Computed values

Task: estimate the SOGGA result for NiTa₇ in P4/mmm, #123.
Answer: density of states within about 0.2 eV of the Fermi level 0.671 states/eV per atom

Task: estimate the hybrid DFT (HSE06) result for La₂ScAg₃ in P4/mmm, #123 (same cell size and shape as Ca₂ScAg₃).
Answer: density of states within about 0.2 eV of the Fermi level 0.669 states/eV per atom